{"compound": "first intermediate in the aqueous cleavage of the Si-N bond of Si(OSi(OH)3)(OH)2-NHSiH3 (a cluster model of nitride with silica on it) by water", "system": "3 further explicit waters, in pure water, associative path; at this point: adduct", "method": "B3LYP-D4/C-PCM", "Si–N distance to the leaving group [Å]": 1.952}
{"compound": "LiF(100)", "system": "reaction Li* + F* + SiCl4(g) → Li vacancy + LiCl(g) + SiFCl3(g) at a top Li atom (originally bonded to 5 F), 1.18 nm² cell", "method": "RPBE//r2SCAN+rVV10", "remark": "r2SCAN+rVV10 missed its lab check on which materials etch", "ΔE_rxn per atom removed (overall reaction) [eV]": 2.48}